vdW-DF2 gives Cp2Ru on a clean Pt(111) surface (molecular adsorbate, areal density 0.94 nm⁻²) (remark: the same calculation in r2SCAN+rVV10 missed its lab check; partly dissociated, with a bond stretched by over 18%) an adsorption energy E_ads (negative = exothermic) of -0.64 eV.
DD-PBE0 on HSE06 geometries predicts that a nearest-neighbor Cuᵢ–Sn_Si pair in low quartz (silicon dioxide) (charge 0, spin 1/2, about C1 symmetry, nucleus: Cu with 3 O at 1.97 to 2.05 Å, part of the defect, 3.0 Å from the atom with the most spin) (remark: this charge is never the stable one) has a local spin population from Voronoi analysis of 0.006 electrons.
HSE06//r²SCAN+rVV10 gives the reaction OH(surface) + HF(g) → F(surface) + H2O(g) on rearranged form of hydroxylated tetragonal SrTiO3(001), SrO-ended, with OH that bridge two Sr and lattice OH, after replacing 1.7 OH per nm² by F (1.21 nm² cell) (remark: not checked against measurements) a mean ΔE_rxn from zero up to this coverage of -0.81 eV and a ΔE_r averaged over the coverage interval starting at 0.8 nm⁻² and ending at this coverage of -0.80 eV.
PBEsol on rescaled r²SCAN geometries predicts that the interstitial-interstitial H–O complex in cobalt (Co) (Fm3̄m) (separated by 3.56 Å, 1 host atom adjacent to both, 6 Co around H, 6 Co around O, 108-site supercell) (remark: not checked against measurements) has an E_bind (> 0 attractive, < 0 repulsive) of -0.049 eV.
rev-vdW-DF2//r²SCAN+rVV10 predicts that a neutral Y atom on Ga's site in hydrogen-terminated GaN(0001̄) surface (H coverage of 3/4 monolayer, surface supercell of 1.05 nm²) (remark: r2SCAN+rVV10 missed its lab check; includes a rearrangement of the surface) has an E(layer 4) − E(layer 6) of -0.20 eV.
r²SCAN+rVV10 on rev-vdW-DF2 geometries gives an ordered monolayer of the thiol C11H22S (R-SH → RS* + ½ H2, R = undec-10-enyl) on clean nickel (111) surface (coverage 3.85 molecules nm⁻², 1 per surface cell) (remark: not checked against measurements; uncertain by about 0.2 μB) a change in slab spin moment due to the molecular overlayer (ferromagnetic state) of -0.2 μB per molecule.
r²SCAN-D4//ωB97X-D3(BJ) predicts that the reactant complex of the gas-phase oxidative addition Pt(CH3)2(cod) + HF → PtH(CH3)2(cod)F (singlet; cod: 1,5-cyclooctadiene) (remark: not checked against measurements) has an enthalpy change from the free reactants at 298 K of -35.6 kJ mol⁻¹.
r²SCAN+rVV10 predicts that a surface F atom (bonded to Hf, and to Hf of the adsorbate; level with the adsorbate-free surface's top heavy atom; one of 2 alike) beside intact adsorbed HfI4 on fluorinated (1̄11) face of monoclinic-phase HfO₂ carrying 18.3 fluorine atoms per square nanometer (adsorbed at an areal density of 0.76/nm²) (remark: the surface is metastable, as it has a lower form; at best metastable, as a reacted form is lower; a bond of the surface opens) has a F-Hf bond distance of 2.03 Å and a F–Hf(ads) bond length of 2.18 Å.
a mean-field microkinetic model on rev-vdW-DF2 (worse than guessing on published processes) predicts that TiSi₂ by thermal atomic layer deposition, TiF₄, SiHCl₃, H₂ (ABC sequence), on Si-terminated C49-TiSi₂(021) (axes a < c < b) (doses: 10 Pa for 2 s then 100 Pa for 10 s then 100 Pa for 10 s, with 5 s purges) (remark: this model missed its lab check; some by-products' volatility is assumed; no growth of TiSi2; that may be false, as this functional puts deposition too far uphill) has a net Si atom uptake per ALD cycle at 200 °C of 0.15 atoms/nm², a net Ti atom uptake per ALD cycle at 200 °C of 0.074 atoms/nm², a net Si atom uptake per ALD cycle at 300 °C of -0.041 atoms/nm² and a net Ti atom uptake per ALD cycle at 300 °C of -0.020 atoms/nm².
r²SCAN+rVV10 gives the reaction NH2(g) + H* → NH3(g) (abstraction by a radical) at a surface In atom on hydrogen-terminated InN(0001) surface (H coverage of 3/4 monolayer, surface supercell of 1.30 nm²) (remark: not checked against measurements; its electronic state is in doubt) a reaction energy with both reactants and products at infinite separation of -2.28 eV, a ΔE_rxn from the separated reactants to the adsorbed products, prior to desorption of -3.79 eV and an energy required to desorb the gaseous product of 1.51 eV.
r²SCAN + T-matrix and Boltzmann transport predicts that C_N in wurtzite aluminum nitride (1×10²⁰ cm⁻³ defects in the +5 charge state, C displaced on relaxation into an interstitial–vacancy-like pair, without phonon–carrier scattering) (remark: this method missed its lab check on dopants that give free carriers; the defect's scattering is probably a little low) has an average defect scattering rate of 2 THz phonons from the force-constant difference alone of 2.8 ns⁻¹, an average defect scattering rate of 3 THz phonons from the force-constant difference alone of 17 ns⁻¹, an average defect scattering rate of 4 THz phonons from the force-constant difference alone of 75 ns⁻¹, an average defect scattering rate of 6 THz phonons from the force-constant difference alone of 400 ns⁻¹, an average defect scattering rate of 8 THz phonons from the force-constant difference alone of 300 ns⁻¹ and an average defect scattering rate of 12 THz phonons from the force-constant difference alone of 270 ns⁻¹.
transition-state theory on r²SCAN+rVV10 with PBEsol's prefactor gives a single Ni adatom at a B step (with a triangular microfacet) of Rh(111) (remark: this method missed its lab check on barriers; the slab's magnetism may be an artefact; the prefactor is assumed, and may be tenfold off) a step-down rate per path via exchange with a step-edge atom at 25 °C of 23000 s⁻¹, a step-down rate per path via exchange with a step-edge atom at 100 °C of 950000 s⁻¹, a step-down rate per path via exchange with a step-edge atom at 250 °C of 6.6e+07 s⁻¹ and a step-down rate per path via exchange with a step-edge atom at 400 °C of 6.9e+08 s⁻¹.
HSE06 predicts that a nearest-neighbor Y_Zr–Cl_O pair in m-zirconium oxide (charge -1, spin 1/2, on the O site with 3 Zr at a mean 2.09 Å, about C1 symmetry, nucleus: Zr with 7 O at 2.00 to 2.34 Å, 3.29 Å from the atom with the most spin) has a local spin population from Voronoi analysis of 0.017 electrons, a N_s↑ − N_s↓ in the atom's PAW sphere of 0.001 electrons and a d-orbital spin population in the atom's PAW sphere of 0.011 electrons.
CCSD(T)//ωB97X-D3(BJ) predicts that gas-phase e⁻ + AlF₃(OC4H8) → AlF₃ + [OC4H8]⁺ + 2 e⁻ (thf: tetrahydrofuran) (remark: not checked against measurements) has a thermochemical reaction threshold ΔE(0 K) of 11.08 eV.
r²SCAN ΔSCF gives an In atom (neighbours O at 2.11, 2.14, 2.16, 2.21, 2.28 and 2.44 Å; nearest metal Ga at 3.15 Å; 3.12 Å from the defect) at interstitial H (charge +1; as a hydroxyl; nearest metals Zn at 2.2 Å, In at 2.4 Å, In at 2.6 Å, Ga at 2.6 Å and In at 2.9 Å) in amorphous In-Ga-Zn oxide (In:Ga:Zn = 3:1:1) (remark: not checked against measurements; a learned potential made the glass; without the cell's charged background, about 0.2 eV higher per unit of positive charge) an In 3d XPS binding energy shift vs. the mean over In atoms in the defect-free film of 0.26 eV.
r²SCAN+rVV10 gives the reaction Ta-O + HCl → Ta-Cl + H-O of one molecule with one Ta-O bond in glassy Ta₂O₅ (single 2.01 Å bond chosen for a low TS, attacked Ta in TaO_5 coordination, leaving O in OTa_3 coordination with angles of 100° and 141° to the bond, before the molecule comes) (remark: a learned potential made the glass) a net atomic charge on the attacked Ta (Bader) of 2.91 e and an atoms-in-molecules (AIM) net charge of the leaving oxygen of -1.26 e.
r²SCAN+rVV10//rev-vdW-DF2 gives MoI₄* + SiH₃* -> MoI₃* + SiH₃I* on Si-terminated Mo₅Si₃ (110) (remark: the same calculation in rev-vdW-DF2 missed its lab check; only an estimate, as no saddle converged) an E_TS − E_IS, with the reactants adsorbed separately as the initial state of 0.91 eV.
rev-vdW-DF2//r²SCAN+rVV10 predicts that the etch step *Sn + *OH + HCl(g) + H2O(g) → *Sn-Cl + H2O(g) + H2O(g) (HCl turning OH into H2O, with H2O as the proton's relay) on hydroxylated rutile SnO2(110), with 4.7 terminal OH and 4.7 bridging OH per nm² (simulation box with 1.29 nm² in-plane area) (remark: not checked against measurements; a barrierless path may exist; sensitive to the slab's thickness) has a transition-state energy minus the sum of the isolated reactant energies of -0.41 eV, an energy barrier for the back reaction from the adsorbed product complex of 0.80 eV and an overall energy barrier (largest increase from any state to a subsequent one, including desorption) of 0.86 eV.
r2SCAN predicts that a nearest-neighbor Y_Hf–N_O pair in HZO (HfZrO₄) (Pc) (polar orthorhombic phase, Hf and Zr in alternate (001) planes, charge 0, at a 3-fold site of O, C1 symmetry, local vibrational mode: the only one, an asymmetric O-N-Zr stretch) (remark: its lab check passed, but had no case like this; may lie within the host's longitudinal optical band) has a harmonic wavenumber shift Δν for ¹⁵N-for-¹⁴N substitution at the defect's nitrogen atom of -15.1 1/cm and a harmonic isotopic shift on replacing ¹⁶O with ¹⁸O at a site 1.53 Å from the defect's N of -13.0 1/cm.
transition-state theory on HSE06//r²SCAN+rVV10 with r²SCAN+rVV10's prefactor predicts that a single Ru adatom on monolayer WS2 under 1.5% of biaxial tension (remark: the same calculation in r2SCAN+rVV10 missed its lab check on barriers) has a hopping rate per path in the easiest direction at 25 °C of 0.0045 s⁻¹, a hopping rate per path in the easiest direction at 100 °C of 6.6 s⁻¹, a hopping rate per path in the easiest direction at 250 °C of 27000 s⁻¹ and a hopping rate per path in the easiest direction at 400 °C of 2.7e+06 s⁻¹.
r²SCAN+rVV10 predicts that initially bare α-MoO3(010), after adsorbing 1.5 HBr per nm² (1.29 nm² cell) (remark: the slab may be too thin) has a highest occupied energy level in the top half of the slab with respect to vacuum of -7.72 eV and a conduction band minimum of the slab's upper half relative to vacuum of -6.55 eV.
r²SCAN on r²SCAN+rVV10 geometries gives a C atom (in C5H7CuO2; bonded to H and 2 C) of the adsorbed product of the step Cu(acac)2 → Cu(acac)* + acac* on bare Ir(111) surface (adsorbed at an areal density of 0.98/nm²) (remark: the product may have lower forms; the hole is probably overscreened in this small cell; a charge-transfer final state, so the main line may lie higher) a QTAIM charge of C in the presence of the core hole, including the hole's charge of -1.27 e and a core-hole-induced increase in the adsorbate's Bader electron count (overestimates CT) of 0.71.
r²SCAN+rVV10 predicts that the reaction O-H* + O-B(OH)2* → (O)2B(OH)* + H2O (condensation; following O-H* + BCl3 → O-BCl2* + HCl and then O-BCl2* + H2O → O-BCl(OH)* + HCl and then O-BCl(OH)* + H2O → O-B(OH)2* + HCl; the grafted B is bonded to one O of the surface) on hydroxylated α-Al2O3(0001), with 15.3 bridging OH per nm² (1.37 nm² cell) (remark: not checked against measurements) has a reaction energy ΔE with the products at infinite separation of 1.22 eV, a reaction energy to the separated products, at the best site found of 1.15 eV and an energy change to the adsorbed products, before desorption of 1.35 eV.
LAK on r²SCAN geometries gives an O atom (bonded to 2 Ga and 1 Zn; 3.31 Å from the defect) at an O vacancy holding one H (charge +1; as H on metal; the missing O was bonded to 2 Ga and 1 Zn; nearest metals Ga at 1.6 Å, Zn at 2.3 Å, Ga at 2.8 Å, Ga at 2.8 Å and Ga at 3.2 Å) in amorphous gallium-zinc oxide (5:1 Ga:Zn) (remark: such values missed their lab check; a learned potential made the glass) a ¹⁷O C_Q of 5.50 MHz.